DFT results

Formula  Case  Theory  Shortest bond from adsorbate C to surface Pt [Å]
enol-form Hacac on the clean Pt(111) surface  non-dissociative adsorption, θ = 0.94 nm⁻²  vdW-DF2  2.26